At the DFT (r2SCAN) level, interstitial chlorine in amorphous indium gallium zinc oxide (In:Ga:Zn = 10:1:1) (site with chloride when q = -1, Cl–Zn and Cl–In bond lengths 2.37 and 2.72 Å respectively, n-type limit with EF at the CBM, vs. 1/2 Cl₂) (remark: a learned potential made the glass; not checked against measurements; one site in one model) shows a formation energy (charge -1) of -1.53 eV. According to rev-vdW-DF2, the band of the Al-O stretch of OH bonded to Al (mixed with the motion of the slab's own bonds; 5 modes per cell) on hydroxylated α-Al2O3(1-102), with 4.1 terminal OH and 4.1 bridging OH per nm² (1.2 nm² cell) has a mean length of the stretching bonds of 1.806 Å. According to r²SCAN+rVV10, the reaction Hf(NMe2)4 → C8H23HfN4* + H* (by C-H scission; Hf(NMe2)4 = tetrakis(dimethylamido)hafnium) at a full inhibitor layer of acetylacetone (enol) (bound by Hacac → C5H7O2* + ½ H2; 2.7 per nm²) on bare Co(0001) (1.47 nm² cell) (remark: not checked against measurements; from a constrained structure, not a true saddle; the inhibitors move aside, over an unknown barrier) has a transition-state energy (relative to the separated reactants) of 1.17 eV and an activation barrier (from the adsorbed state) of 1.92 eV. At the r²SCAN+rVV10 level, the reaction O-Hf(NEt2)3* → O-Hf(NEt2)(NEtCHMe)* + HNEt2 (hydrogen transfer between ligands; following O-H* + Hf(NEt2)4 → O-Hf(NEt2)3* + HNEt2; the grafted Hf is bonded to one O and one OH of the surface) on alpha-cristobalite SiO₂ (101) surface, single silanol coverage 4.9 /nm² (periodic surface cell, 1.63 nm²) (remark: not checked against measurements) shows an activation barrier of 1.52 eV. According to DFT (r2SCAN), the Ag_{Hf} defect in ordered Hf₀.₅Zr₀.₅O₂ [Pc] (alloy with ordered site occupancies, energetically preferred defect structure taken separately for each charge) (remark: not checked against measurements) has a lowest principal value of the elastic dipole (positive if it expands the crystal) (charge -1, Fermi level at the valence band top) of -4.3 eV, a middle principal value of the elastic dipole (positive if it expands the crystal) (charge -1, Fermi level at the valence band top) of 0.6 eV and a highest principal value of the elastic dipole (positive if it expands the crystal) (charge -1, Fermi level at the valence band top) of 9.7 eV. According to a collision-limit estimate on CCSD(T)//PBE0-D3(BJ), the gas-phase reaction CCl2 → CCl + Cl (remark: not checked against measurements) has a log10 of an upper bound on the high-pressure rate constant in s⁻¹ (200 °C) of -18.5, a log10 of an upper bound on the high-pressure rate constant in s⁻¹ (300 °C) of -12.4 and a log10 of an upper bound on the high-pressure rate constant in s⁻¹ (400 °C) of -8.1. At the PBE0-D3(BJ)//ωB97X-D3(BJ) level, the gas-phase dissociation AlMe2(OH2) → AlMe(OH2) + CH3 (remark: not checked against measurements) shows a bond dissociation energy at 0 K of 2.19 eV. According to PBEsol on HSE06 geometries, the Zn_{In} defect in InGaZnO₄ (IGZO) [P2/m] (Ga and Zn ordered in rows, charge 0, spin 1/2, on the In site with 6 O at a mean 2.19 Å, about C2h symmetry, nucleus: Zn with 4 O at 1.97 to 2.00 Å, 2.0 Å from the atom with the most spin, mean of 4 alike) has a quadrupole coupling eQVzz/h of ⁶⁷Zn of 6.46 MHz and a net spin on the atom (in its Voronoi cell) of 0.016 electrons. According to HSE06 on r²SCAN geometries, a Zn atom (bonded to 5 O; to 4 O without the defect; 3.08 Å from the defect) at interstitial H (charge -1; as a hydroxyl; nearest metals In at 2.6 Å, In at 2.7 Å, In at 2.8 Å, In at 2.8 Å and Zn at 3.1 Å) in amorphous In-Ga-Zn oxide (In:Ga:Zn = 4:2:3) (remark: such values missed their lab check; a learned potential made the glass; it may ionize in a larger cell; metals trap two of the electrons, and in HSE06 such forms are almost never as stable as charge +1; includes a lasting rearrangement of the glass; the sign means little, as η is near 1) has a quadrupole coupling C_Q of ⁶⁷Zn of -14.5 MHz. At the LAK on r²SCAN geometries level, the 36 Zn atoms in amorphous In-Ga-Zn-O (In:Ga:Zn = 1:1:2) (non-defective cell, melt-quench realization 6) (remark: such values missed their lab check; a learned potential made the glass) shows a mean size of the quadrupole coupling C_Q of ⁶⁷Zn (over all) of 21.9 MHz, a mean size of the quadrupole coupling C_Q of ⁶⁷Zn (over the 29 bonded to 4 O) of 22.4 MHz and a mean size of the quadrupole coupling C_Q of ⁶⁷Zn (over the 7 bonded to 5 O) of 19.8 MHz. According to DFT (r2SCAN), a Ga atom (bonded to 4 O; to 5 O without the defect; 2.48 Å from the defect) at an O vacancy (charge +2; the missing O was bonded to 4 Ga; nearest metals Ga at 2.2 Å, Ga at 2.2 Å, Ga at 2.5 Å, Ga at 2.7 Å and Ga at 3.5 Å) in indium gallium oxide (amorphous, 1 In per 5 Ga) (remark: not checked against measurements; a learned potential made the glass; without the cell's charged background, about 0.2 eV higher per unit of positive charge; with the core hole its sign may differ) has an initial-state Ga 1s binding-energy shift (relative to its element's mean in the defect-free film) of 0.07 eV and an initial-state Ga 1s binding-energy shift (relative to the same atom without the defect) of 0.31 eV. According to rev-vdW-DF2, the reaction MoCp(CO)2* → Mo(CO)2* + (Cp)* on Mo(110) precovered with 11.4 O per nm² (cell cross-section 1.75 nm^2) (remark: this method missed its lab check on clean surfaces' barriers; the layer has a lower arrangement that the search missed; the barrier may be far too high, as the path may not begin at the reactant's lowest pose; the clean surface's cell may differ in width) has an energy of the transition state less that on the clean surface, both relative to the gas of 4.09 eV. According to PBEsol on r²SCAN geometries, a recoiling C atom in SiC [F-43m] (bonded to 4 Si, 184-atom cell at 0 K, kicked about 3° off [100], 52° from pointing at a bonded neighbour, on a line that passes 0.2 Å from the C atom 4.3 Å ahead, one trajectory after a recoil of 18.8 eV) (remark: not checked against measurements) has a potential energy over the perfect crystal's (at the trajectory's highest frame) of 15.15 eV. At the LAK on r²SCAN geometries level, an O atom (bonded to 3 In; 3.55 Å from the defect) at interstitial H (charge -1; as H on metal; nearest metals In at 2.0 Å, In at 2.0 Å, In at 2.6 Å, In at 2.8 Å and In at 3.4 Å) in In₂O₃ in the amorphous state (remark: such values missed their lab check; a learned potential made the glass; usually not the lowest form at this charge) shows a quadrupole coupling C_Q of ¹⁷O of 4.10 MHz. At the r²SCAN+rVV10 level, Ca-Ti co-doped wurtzite GaN with 16.7% Ca and 16.7% Ti on the cation sites ((0001)-oriented film at -2% biaxial strain, single Ga₃₂Ca₈Ti₈N₄₈ special quasirandom structure) shows a volume per cation site of 24.17 Å³, a c/a ratio of 1.651, a mean internal parameter u of 0.3757 and a mean in-plane stress (positive if tensile) of -6.1 GPa. At the DFT (r2SCAN) level, an In atom (bonded to 7 O; to 6 O without the defect; 3.94 Å from the defect) at an O vacancy (charge 0; the missing O was bonded to 3 In and 1 Ga; nearest metals Ga at 1.7 Å, In at 2.0 Å, In at 2.5 Å, In at 2.7 Å and In at 3.2 Å) in amorphous In-Ga oxide (In:Ga = 1:1) (remark: not checked against measurements; a learned potential made the glass; it may ionize in a larger cell; with the core hole its sign may differ) shows an initial-state In 1s binding-energy shift (relative to its element's mean in the defect-free film) of 0.51 eV and an initial-state In 1s binding-energy shift (relative to the same atom without the defect) of 0.07 eV. At the DFT-PBEsol level, Pbca Hf₀.₅Zr₀.₅O₂ doped with 3.12% Ca on the cation sublattice, with 1.56% charge-compensating plus 1.56% uncompensated vacancies on the O sublattice (stress-free, Zr₁₆Hf₁₅CaO₆₂ SQS supercell, one configuration) (remark: not checked against measurements) shows a shortest edge of the pseudocubic cell of 5.013 Å, a middle edge of the pseudocubic cell of 5.081 Å and a longest edge of the pseudocubic cell of 5.236 Å. According to r²SCAN on HSE06 geometries, the (Al_{Si} + C_{N}) complex in beta-silicon nitride (charge +1, spin 1/2, on the N site with 3 Si at a mean 1.73 Å, about C1 symmetry, nucleus: Si with 4 N at 1.67 to 1.96 Å, 2.86 Å from the atom with the most spin) has a net spin on the atom (in its Voronoi cell) of 0.018 electrons. At the r²SCAN molecular dynamics level, one impact of a neutral 25 eV He atom on bare W(100) surface (incident along the normal, on a line that passes 0.70 Å from W at the top and 1.64 Å from W 1.5 Å below the top, slab at 0 K) (remark: not checked against measurements; one trajectory, not a mean) shows a number of the slab's bonds left broken of 0.00. According to r²SCAN+rVV10, a free-standing (1̄11) slab of monoclinic (P21/c) HfO₂ with 6 cation layers (clean surfaces, 2 Al substituting for Hf and 1 O vacancy per 44 Å² cell, dopants in the subsurface (second) cation layer) (remark: this method missed its lab check) has a segregation energy from the film's middle (negative if favorable) of -0.400 eV per Al. According to harmonic transition-state theory on RPBE//rev-vdW-DF2, CH₃CH₂CHC(ads) → CH₃CHCHC(ads) + H(ads) on Si-terminated NbSi₂(101̄2) has a log10 of the forward rate constant in s⁻¹ (200 °C) of 1.5, a log10 of the forward rate constant in s⁻¹ (300 °C) of 3.5, a log10 of the forward rate constant in s⁻¹ (400 °C) of 4.9 and a log10 of the backward rate constant in s⁻¹ (300 °C, per site at unit coverages) of 2.5. At the HSE06 on r²SCAN+rVV10 geometries level, a 4-layer stack of H-MoTe2 in AbA BcB CaC AcA stacking (stacking listed bottom to top, anions in uppercase) (remark: not checked against measurements) shows a valence band maximum relative to the vacuum above (at Γ) of -5.167 eV, a share of the valence band maximum on layer 1 from the bottom of 2 %, a share of the valence band maximum on layer 2 from the bottom of 23 %, a share of the valence band maximum on layer 3 from the bottom of 54 %, a share of the valence band maximum on layer 4 from the bottom of 21 % and a conduction band minimum relative to the vacuum above (at 0.60 of the way from Γ to K) of -3.831 eV. According to r²SCAN (VASP), interstitial O at the intrinsic stacking fault on (111) in Ag [Fm-3m] (relative to its lowest site in the bulk) (remark: not checked against measurements) has a site energy (0.0 Å from the fault's middle, beside 6 Ag) of -0.180 eV, a site energy (2.3 Å from the fault's middle, beside 6 Ag) of -0.100 eV, a site energy (2.9 Å from the fault's middle, beside 4 Ag) of 0.379 eV, a site energy (4.8 Å from the fault's middle, beside 6 Ag) of -0.004 eV and a site energy (12.4 Å from the fault's middle, beside 4 Ag) of 0.404 eV. At the r²SCAN+rVV10 level, tetragonal (P42/nmc) Hf0.5Zr0.5O2 with Y on 12.5% of the cation sites and compensating vacancies on 3.12% of the O sites (clamped to the polar phase's (111) plane at 0% biaxial strain, in its own lowest orientation, one quasi-random Hf14Zr14Y4O62 cell) (remark: the tetragonal cell is distorted, and is tetragonal only on average) shows a mean Born effective charge of Y of 3.97 e, a mean Born effective charge of Hf of 5.17 e, a mean Born effective charge of Zr of 5.33 e and a mean Born effective charge of O of -2.63 e. According to DFT (r2SCAN), the Hfᵢ defect in m-hafnium oxide (net magnetization 0 μB (q = +2), 1 μB (q = +1)) (remark: this method missed its lab check) has a transition level above valence band (+2/+1) of 3.47 eV and a transition level below conduction band (+2/+1) of 1.12 eV. According to RPBE//rev-vdW-DF2, AlHI2 adsorbed on Al-terminated RuAl(100) (remark: the same calculation in rev-vdW-DF2 missed its lab check) has an adsorption energy (negative if bound) of -2.00 eV and a formation energy (against Al(s), HI(g) and H2(g)) of -3.44 eV. At the r²SCAN+rVV10 on rescaled rev-vdW-DF2 geometries level, Cl substituting for one Si atom at a depth of 3.8 Å in Co/Si-terminated CoSi₂(110) (remark: the same calculation in rev-vdW-DF2 missed its lab check on pure metals) shows a substitution energy (Cl taken from gaseous HCl minus ½ H2, Si returned to solid Si) of 3.53 eV. At the rev-vdW-DF2 on r²SCAN+rVV10 geometries level, one Al atom on free-standing graphene with a Stone-Wales defect (remark: the same calculation in r2SCAN+rVV10 missed its lab check) shows a binding energy (at its deepest site, against the free atom, positive if bound) of 1.72 eV, an energy relative to the free atom (at the transition state for passing through) of 2.62 eV, an energy relative to an adatom on the pristine sheet (at its deepest site) of -0.58 eV and an energy relative to an adatom on the pristine sheet (at the transition state for passing through) of 3.76 eV. According to binary-encounter-Bethe (BEB) theory on Hartree-Fock orbitals with an ωB97M-V threshold, gaseous Ga(OEt)2 (name: diethoxogallium) (remark: not checked against measurements) has a total electron-impact ionization cross section at 10 eV of 0.181 Å², a total electron-impact ionization cross section at 12 eV of 0.436 Å², a total electron-impact ionization cross section at 15 eV of 1.62 Å², a total electron-impact ionization cross section at 20 eV of 4.84 Å², a total electron-impact ionization cross section at 30 eV of 10.0 Å² and a total electron-impact ionization cross section at 50 eV of 14.8 Å². According to r²SCAN+rVV10//rev-vdW-DF2, the reaction Ru(PF2)(PF3)2* → Ru(PF2)(PF3)* + PF3* on Ru(0001) (remark: the same calculation in rev-vdW-DF2 missed its lab check; an earlier saddle may be higher) has an activation barrier from the adsorbed reactant of 0.31 eV. According to DFT (r2SCAN), wz-Al₀.₆₇Sc₀.₃₃N alloyed with As at an anion fraction of 2.08% (0 GPa, Al₃₂Sc₁₆N₄₇As quasirandom supercell, single configuration, one polar domain) (remark: not checked against measurements) has a piezoelectric constant e33 of 2.31 C/m², a piezoelectric constant e31 of -0.66 C/m², a piezoelectric constant e15 of -0.23 C/m² and a piezoelectric constant e31,f of a clamped film of -1.98 C/m². According to DD-RSH-CAM, the Sn_{Al} defect in YAl₃N₄ [Cm] (ordered-alloy cell, site 2a, N coordination number 4, mean interatomic distance to these N atoms 1.96 Å) (remark: a charge may not be stable; a further charge may be stable; this method missed its lab check) has a lowest stable charge of -3 e.